First-principles data

formula	space group	system	functional	result
ordered ZnSe$_{0.2}$S$_{0.8}$	I$\bar{4}$m2	-	HSE06	calculated band gap 3.05 eV
CaTl$_{2}$Bi	P4/mmm	(112) face	r²SCAN+rVV10	vacuum work function 3.65 eV